When alpha′-Ag3In (Pm-3m) (+1.6% biaxial strain in the (111) plane, other dimensions held) is calculated with PBE+D3(BJ) (remark: doubtful), the average DOS within approximately ±0.2 eV of the Fermi level is 0.309 states/eV per atom.

When Sc4In3N7 (R-3m) (R-3m order with 43% unlike pairs) is calculated with r2SCAN (remark: doubtful: it includes the strain energy of another functional's geometry), the formation enthalpy is -1.22 eV per atom.

We ran r2SCAN on ordered CdS$_{0.5}$Se$_{0.5}$ (P3m1) and found that its mean atomic volume is 27.2 A^3/atom.

We ran PBEsol on CuAu-I ordered In$_{0.5}$Ga$_{0.5}$As (P$\bar{4}$m2) (+1.6% biaxial strain in the (001) plane) and found that its mean atomic volume is 25.8 A^3/atom.

When Mo$_3$Ti$_4$N$_7$ (C2/m) is calculated with PBEsol, the formation enthalpy is -1.28 eV per atom.

When K$_3$MoI$_6$ (Fm$\bar{3}$m) is calculated with LAK, the electron effective mass is 0.58 m₀.

When PrNi$_2$Si$_2$ (I4/mmm) is calculated with PET-OMat-S (machine-learned potential), the min. optical phonon freq. at Γ (imag. as negative) is 117.0 cm⁻¹.

We ran SevenNet-l3i5 (machine-learned potential) on Ru$_6$Ir (P$\bar{3}$m1) (at 1.5 GPa) and found that its mean atomic volume is 13.9 A^3/atom.

When ordered WNbGe$_{0.5}$Si$_{3.5}$ (Pm) is calculated with PBEsol, the mass density is 8.073 g/cc, the average nearest-neighbor distance is 2.631 Å, the lattice parameter along the a axis is 4.621 Å, the lattice parameter b is 4.591 Å, the cell length c is 7.976 Å and the conventional unit cell angle β is 90.51 deg.

We ran r2SCAN on ordered Sc$_{0.75}$Ga$_{0.25}$N (P4/mmm) (remark: without LO-TO splitting) and found that its highest-frequency Γ mode without LO–TO splitting is 707 cm⁻¹.

We ran PBE0@PBE on BiAlS$_3$ (R3c) and found that its computed direct band gap is 3.205 eV.

When ZnMnTe$_2$ (Cm) is calculated with PBEsol, the mass density is 5.487 g/cc, the average nearest-neighbor distance is 2.626 Å, the lattice parameter along the a axis is 7.354 Å, the lattice parameter b is 4.330 Å, the cell length c is 7.541 Å and the conventional unit cell angle β is 108.8 deg.